- P<sub>4</sub>PdSi<sub>3</sub> (#121), point defect V<sub>P</sub><sup>0</sup>, 32-atom cell, from the pure elements: DFT (r2SCAN) defect formation energy 1.34 eV
- La<sub>4</sub>Ni<sub>3</sub>Pb<sub>4</sub> (#146), point defect Ni<sub>Pb</sub><sup>0</sup> (7-fold site), 33-atom cell, from the pure elements: DFT (r2SCAN) defect formation energy -0.28 eV
- AlMg<sub>3</sub>Pt<sub>2</sub>Y<sub>3</sub> (#157), point defect V<sub>Pt</sub><sup>0</sup>, 54-atom cell, from the pure elements: rev-vdW-DF2 (remark: doubtful: it includes the strain energy of another functional's geometry) defect formation energy 3.09 eV
- Ca<sub>3</sub>PtSr (#221), point defect V<sub>Sr</sub><sup>0</sup>, 40-atom cell, from the pure elements: hybrid DFT (HSE06) (remark: doubtful: it includes the strain energy of another functional's geometry) defect formation energy 0.72 eV
- Pb<sub>6</sub>Se<sub>4</sub>SnTe<sub>3</sub> (#8), point defect V<sub>Se</sub><sup>0</sup> (site 2 of 4), 42-atom cell, from the pure elements: AM05 (remark: doubtful: it includes the strain energy of another functional's geometry) defect formation energy 2.28 eV
- Ir<sub>3</sub>Ni<sub>5</sub>Si<sub>8</sub> (#8), point defect V<sub>Si</sub><sup>0</sup> (site 5 of 6), 32-atom cell, from the pure elements: DFT (PBEsol) defect formation energy 2.96 eV
- CaHfAg2Sb4 (P4mm), neutral Sb interstitial, 32-atom cell, from the pure elements: DFT (PBEsol) defect formation energy 2.63 eV
- Pt<sub>2</sub>Se<sub>5</sub>Ta<sub>2</sub>Te<sub>3</sub> (#156), point defect Li<sub>i</sub><sup>0</sup>, 36-atom cell, from the pure elements: DFT (r2SCAN) (remark: doubtful: it includes the strain energy of another functional's geometry) defect formation energy -1.19 eV
- Fe2GaAl (Fm-3m), neutral Fe-on-Al antisite, 32-atom cell, from the pure elements: DFT (r2SCAN) (remark: doubtful) defect formation energy -0.37 eV
- Hf<sub>2</sub>N<sub>4</sub>ScZr (#10), point defect V<sub>Hf</sub><sup>0</sup> (site 1 of 2), 32-atom cell, from the pure elements: hybrid DFT (HSE06) (remark: doubtful: it includes the strain energy of another functional's geometry) defect formation energy 2.85 eV
- Pt<sub>2</sub>Se<sub>3</sub> (#12), point defect V<sub>Pt</sub><sup>0</sup> (next to 6 Se), 30-atom cell, Se-rich: rev-vdW-DF2 defect formation energy 2.00 eV
- AlCu<sub>2</sub>InNi<sub>2</sub>Ti<sub>2</sub> (#115), point defect Cu<sub>Ti</sub><sup>0</sup> (14-fold site), 32-atom cell, from the pure elements: PET-OMat-S (machine-learned potential) defect formation energy 1.34 eV
- Cd<sub>6</sub>S<sub>2</sub>Se<sub>5</sub>Zn (#160), point defect V<sub>Cd</sub><sup>0</sup> (site 1 of 6), 42-atom cell, from the pure elements: DFT-LDA (remark: doubtful: it includes the strain energy of another functional's geometry) defect formation energy 3.49 eV
- NaTlSbCl6 (P312), neutral Tl interstitial, 27-atom cell, from the pure elements: DFT-LDA (remark: doubtful: it includes the strain energy of another functional's geometry) defect formation energy -2.40 eV
- ordered In0.75Ga0.125Al0.125P (#160), neutral V_In (site 5 of 6), pure-element reservoirs, 48-atom supercell: hybrid DFT (HSE06) (remark: doubtful: it includes the strain energy of another functional's geometry) defect formation energy 5.29 eV
- Al<sub>4</sub>As<sub>3</sub>Ga<sub>4</sub>N<sub>5</sub> (#8), point defect V<sub>Al</sub><sup>0</sup> (next to 4 N), 32-atom cell, from the pure elements: PET-OMat-S (machine-learned potential) (remark: doubtful: a label or description may not fit the structure that was computed) defect formation energy 0.74 eV
- AgF<sub>6</sub>Ru (#148), point defect Ag<sub>i</sub><sup>0</sup>, 32-atom cell, from the pure elements: DFT (PBEsol) defect formation energy 0.78 eV
- CuIn2AsTe2 (I-4m2), neutral Cu-on-In antisite, 30-atom cell, from the pure elements: PBEsol+D3 (remark: doubtful: it includes the strain energy of another functional's geometry) defect formation energy 1.47 eV
- AlCo<sub>2</sub>GaNi<sub>2</sub>Ti<sub>2</sub> (#115), point defect Co<sub>Ti</sub><sup>0</sup> (site 2 of 2), 32-atom cell, from the pure elements: DFT (PBEsol) defect formation energy 1.72 eV
- Ba4Ag3Cu (Pmm2), neutral Ba vacancy (next to 3 Ag and 4 Cu), 32-atom cell, from the pure elements: DFT (r2SCAN) defect formation energy 1.54 eV
- Cd<sub>3</sub>S<sub>3</sub>Te<sub>2</sub>Zn<sub>2</sub> (#119), point defect V<sub>Zn</sub><sup>0</sup>, 30-atom cell, from the pure elements: DFT (r2SCAN) defect formation energy 2.92 eV
- BMgPdRh<sub>2</sub> (#123), point defect Mg<sub>Rh</sub><sup>0</sup>, 30-atom cell, from the pure elements: hybrid DFT (HSE06) (remark: doubtful: it includes the strain energy of another functional's geometry) defect formation energy -0.86 eV
- CdIn<sub>4</sub>O<sub>8</sub>Zn (#12), point defect V<sub>O</sub><sup>0</sup> (next to 3 In and 1 Zn), 28-atom cell, from the pure elements: MACE-MPA-0 (machine-learned potential) defect formation energy 3.68 eV
- MoNbS<sub>8</sub>Ta<sub>2</sub> (#25), point defect V<sub>S</sub><sup>0</sup> (next to 1 Nb and 2 Ta), 24-atom cell, from the pure elements: rVV10 defect formation energy 2.59 eV